First-principles data

Compound & Symmetry & Case & Theory & Remark & Result \\
\hline
monoclinic HfO2(-111), initially bare, with O replaced by S at 0.8 per nm² & - & recoil ejection of Hf from the surface, outward normal kick of 17.93 eV, Hf site with 5 Hf-O and 1 Hf-S bonds to the surface, 1.13 Å down from the uppermost atom, 1.31 nm² surface cell at 0 K, one trajectory & r²SCAN molecular dynamics & - & gain in potential energy (at 129.43 fs) 12.49 eV; gain in potential energy (at 170.8 fs) 14.17 eV; gain in potential energy (at 231.33 fs) 14.47 eV; gain in potential energy (at 284.56 fs) 14.30 eV \\
theta-Al2O3 & - & interstitial Zn diffusion, path: the lowest for long-range travel along one line, charge +2 & r²SCAN & not checked against measurements & lowest principal value of the saddle's elastic dipole less the ground state's orientation average (positive if it expands the crystal) -18.9 eV; middle principal value of the saddle's elastic dipole less the ground state's orientation average (positive if it expands the crystal) 0.4 eV; highest principal value of the saddle's elastic dipole less the ground state's orientation average (positive if it expands the crystal) 12.2 eV \\
hydroxylated rutile-SnO2(110) carrying 4.7 terminal OH nm⁻² and 4.7 bridging OH nm⁻² & - & reaction O-In(NMe2)2* + H2O → O-In(NMe2)(OH)* + HNMe2 (co-reactant's ligand exchange; following O-H* + In(NMe2)3 → O-In(NMe2)2* + HNMe2; the grafted In is bonded to one O and one OH of the surface), 1.29 nm² simulation cell & HSE06-D3(BJ)//r²SCAN+rVV10 & r2SCAN+rVV10 missed its lab check on barriers; sensitive to the slab's thickness; the starting fragment isn't quite the equation's & activation barrier (from the adsorbed state) 0.49 eV; transition-state energy (relative to the separated reactants) -0.39 eV; reverse barrier (from the adsorbed products) 0.60 eV; overall barrier (largest rise from any state to a later one, desorption included) 0.80 eV \\
the gas-phase ion-pair formation e⁻ + PMe2Ph → PMe2⁺ + Ph⁻ + e⁻ & - & - & CCSD(T)//ωB97X-D3(BJ) & not checked against measurements & thermochemical threshold energy at 0 K 10.45 eV \\
added boron atom in amorphous W2N & - & mean of the per-cell values & r²SCAN & not checked against measurements; the glass itself settled at a site, which makes this unsure; a most stable site has a host atom moved to another place, and a lower one may have been missed; a cell of the glass isn't fully settled; the settled glass's own saddles weren't calculated, which makes the barrier unsure; a learned potential made the glass & zero-point correction to the activation energy of diffusion -0.02 eV \\
atomic H adsorbed on amorphous Si3N4 with 4.3 NH2 and 4.3 NH per nm² & - & 0.86/nm² coverage & RPBE-D3//r²SCAN+rVV10 & not checked against measurements; a self-trapped state could be lower; one small patch, and a learned potential made the glass; the surface is metastable, as it has a lower form & adsorption energy (negative if bound) -0.33 eV; adsorption energy (against half a free H2 molecule) 1.96 eV \\
indium gallium zinc oxide (InGaZnO4) & P2/m & Sn_{In}-W_{In}, with cation order, pair on In (6×O, ⟨d⟩ = 2.19 Å) and In (6×O, ⟨d⟩ = 2.19 Å), m = 1 μB (q = +3), 2 μB (q = +2), metastable structure for q = +2 & r²SCAN & the pair isn't bound at some charges; from an extrapolated curve; such values missed their lab check & relaxation energy (charge +2, from the geometry of charge +3) 0.78 eV; Huang Rhys factor (charge +2, from the geometry of charge +3) 17 \\
Ag impurity in a Σ3(110) twist boundary of BCC Mo & - & 1.19 solutes per nm² of boundary & r²SCAN & this method missed its lab check & segregation energy from its most stable site in bulk Mo (negative if bound) (most stable site) -0.33 eV \\
clean Cu(111) & - & O atom (bonded to C and Si, and to Cu of the surface) of intact adsorbed Si(OEt)4, adsorption density 0.67 nm⁻² & PBEsol ΔSCF on r²SCAN+rVV10 geometries & not checked against measurements & core-level O 1s binding-energy shift (relative to O bonded to C and Si in gaseous Si(OEt)4, after adding the adsorbate-free surface's work function) -0.08 eV \\
dissociation of adsorbed SiH2Cl2 into adsorbed SiH2Cl and adsorbed Cl on Ni-terminated δ-Ni2Si(100), axes ordered b < a < c, at a PF3 precoverage of 2.9 nm⁻² & - & periodic surface cell of 1.05 square nanometres & r²SCAN+rVV10//rev-vdW-DF2 & the same calculation in rev-vdW-DF2 missed its lab check on clean surfaces' barriers; the layer rearranges into a higher form than its reference, and a lower one may exist; the barrier may be too low, as DFT didn't follow the whole path & reverse activation barrier from the separately adsorbed products 1.25 eV; energy of the transition state relative to the gas-phase reactant -1.11 eV; energy of the transition state less that on the clean surface, both relative to the gas 0.38 eV \\
amorphous indium zinc oxide with an atomic In:Zn ratio of 5:1 & - & O atom (bonded to 3 In and 1 Zn; 2.99 Å from the defect) at an O vacancy holding one H (charge +1; as H on metal; the missing O was bonded to 4 In; nearest metals In at 2.0 Å, In at 2.4 Å, In at 2.5 Å, In at 2.7 Å and Zn at 3.1 Å) & HSE06 on r²SCAN geometries & such values missed their lab check; a learned potential made the glass & quadrupole coupling C_Q of ¹⁷O 2.16 MHz \\
HfSiO4 & I41/amd & La on Hf's site next to interstitial H, in its lowest form at each charge & DD-r²SCAN & the supercell may bias an open shell's anisotropy; not checked against measurements & lowest principal value of the elastic dipole (positive if it expands the crystal) (charge +2, Fermi level at the valence band top) 26.3 eV; middle principal value of the elastic dipole (positive if it expands the crystal) (charge +2, Fermi level at the valence band top) 30.0 eV; highest principal value of the elastic dipole (positive if it expands the crystal) (charge +2, Fermi level at the valence band top) 41.5 eV \\
Ge(100)-(2×1), with one SH and one H on each dimer, and every SH on the same side of the row & - & Cl atom (in Cl3Hf; bonded to Hf; Cl-Hf 2.30 Å) of the adsorbed product of the step S-H* + HfCl4 → S-HfCl3* + HCl, coverage 0.78 per nm² & HSE06 ΔSCF on r²SCAN+rVV10 geometries & not checked against measurements; the product may have lower forms & core-level Cl 2p3/2 binding-energy shift (relative to Cl bonded to Hf in gaseous HfCl4) -1.79 eV \\
monoclinic ZrO2 & P21/c & Al_{Zr}-Hf_{Zr}, charge 0, spin 1/2, about C1 symmetry, nucleus: Zr with 7 O at 2.03 to 2.33 Å, 2.33 Å from the atom with the most spin & HSE & a lower, rearranged state exists; the isotropic part is numerically unsure by about 3 MHz; the isotropic part lacks core polarization & principal ⁹¹Zr hyperfine value (smallest in size) 8.23 MHz; principal ⁹¹Zr hyperfine value (middle in size) 8.65 MHz; principal ⁹¹Zr hyperfine value (largest in size) 10.3 MHz \\
cubic diamond (C) & - & B_{C}-Si_{C}, charge 0, spin 1/2, about C3v symmetry, nucleus: C with 4 C at 1.53 to 1.54 Å, 4.8 Å from the atom with the most spin, mean of 3 alike & HSE & - & principal ¹³C hyperfine value (smallest in size) 2.24 MHz; principal ¹³C hyperfine value (middle in size) 2.28 MHz; principal ¹³C hyperfine value (largest in size) 5.07 MHz; core-polarization part of the isotropic ¹³C hyperfine coupling -0.85 MHz \\
Si(001)-(2×1) slab with the remaining surface sites passivated by hydrogen & - & band of the Si-Si stretch of SiH2 bonded to two Si (mixed with the Si-Si stretch of SiH3 bonded to Si; one mode per cell) at the reacting site after the step Si2H6(g) → Si2H5* + H* (at the two atoms of one dimer (bare Si and bare Si)), slab model with a cell area of 2.4 nm² & GGA-PBEsol & not checked against measurements; the product may have lower forms; rough, from few k-points & infrared intensity (per cell, summed over both in-plane directions) 5.3 km/mol \\
SiHI2 adsorbed on Si-terminated CoSi2(111) precovered with 2.7 Me-amd per nm² & - & 1.49 nm² cell, Me-amd: N,N'-dimethylacetamidinate & r²SCAN+rVV10//rev-vdW-DF2 & the same calculation in rev-vdW-DF2 missed its lab check on clean surfaces; the layer rearranges into a higher form than its reference, and a lower one may exist; the layer has a lower arrangement that the search missed & formation energy (against HI(g), SiH4(g) and H2(g)) -2.42 eV \\
amorphous indium gallium oxide with an atomic In:Ga ratio of 2:1 & - & H atom (neighbours In at 1.80 Å (which has 5 O), In at 2.03 Å (5 O); nearest O at 2.66 and 2.69 Å) at an O vacancy holding one H (charge -1; as H on metal; the missing O was bonded to 2 In and 2 Ga; nearest metals In at 1.9 Å, Ga at 2.1 Å, In at 2.2 Å, Ga at 2.3 Å and Ga at 3.4 Å) & LAK on r²SCAN geometries & such values missed their lab check, which had only other elements; a learned potential made the glass; it may ionize in a larger cell; metals trap two of the electrons, and in HSE06 such forms are almost never as stable as charge +1; includes a lasting rearrangement of the glass & quadrupole coupling C_Q of ²H 0.078 MHz; field-gradient asymmetry η 0.07 \\
amorphous In-Ga-Zn oxide (In:Ga:Zn = 1:2:1) & - & Ga atom (bonded to 5 O at 1.83 to 2.22 Å), defect-free, quenched sample 8 & HSE06 on r²SCAN geometries & such values missed their lab check; a learned potential made the glass & quadrupole coupling C_Q of ⁷¹Ga -21.5 MHz \\
alpha-GaN & - & Na_{i}, defect charge +1, concentration 1e20 cm⁻³, carrier-phonon scattering not included & PBEsol (partly with r²SCAN force constants) + T-matrix and Boltzmann transport & the same calculation in r2SCAN missed its lab check on dopants that give free carriers; the defect's scattering is probably a little low & mean phonon-defect scattering rate from the force-constant change alone (1 THz) 0.034 ns⁻¹; mean phonon-defect scattering rate from the force-constant change alone (1.5 THz) 0.18 ns⁻¹; mean phonon-defect scattering rate from the force-constant change alone (2 THz) 0.60 ns⁻¹; mean phonon-defect scattering rate from the force-constant change alone (3 THz) 4.3 ns⁻¹; mean phonon-defect scattering rate from the force-constant change alone (4 THz) 55 ns⁻¹; mean phonon-defect scattering rate from the force-constant change alone (6 THz) 86 ns⁻¹ \\
the reaction Ru(PF3)2* → Ru(PF3)* + PF3* on Ru/Si-terminated CsCl-type RuSi(110) precovered with 14.4 Si per nm² & - & 0.97 nm² cell & optB88-vdW//rev-vdW-DF2 & the same calculation in rev-vdW-DF2 missed its lab check on clean surfaces' barriers; the surface itself rearranges; the layer rearranges into a higher form than its reference, and a lower one may exist; the barrier may be too high, as the path starts above the reactants' lowest state & activation barrier from the adsorbed reactant 1.85 eV \\
Ru solute atom at the Σ3 (111) symmetric tilt grain boundary about [1-10] in fcc Ir & - & Ir substitutional site, 2.2 Å off the boundary plane, 1 solute/0.77 nm² & r²SCAN & this method missed its lab check & segregation energy from a substitutional site in bulk Ir (negative if bound) -0.03 eV \\
HfZrO4 & Pc & Sr on Hf's site next to Y on Hf's site, an ordered alloy, in its lowest form at each charge & HSE & not checked against measurements & change in formation energy at a hydrostatic volume change of -1.5% (charge -1, Fermi level at the valence band top) 420 meV; change in formation energy at a hydrostatic volume change of +1.5% (charge -1, Fermi level at the valence band top) -406 meV; change in formation energy at -2% biaxial strain in the (001) plane (charge -1, Fermi level at the valence band top) 608 meV; change in formation energy at +2% biaxial strain in the (001) plane (charge -1, Fermi level at the valence band top) -589 meV; change in formation energy at -1% strain under uniaxial stress along [100] (charge -1, Fermi level at the valence band top) 102 meV; change in formation energy at +1% strain under uniaxial stress along [100] (charge -1, Fermi level at the valence band top) -103 meV \\
complex of substitutional Si_B and a neighboring H adatom in an isolated h-BN monolayer & - & - & rev-vdW-DF2 & depends on the cell's size; not checked against measurements & binding energy (positive if they attract) (between neutral defects) 4.08 eV \\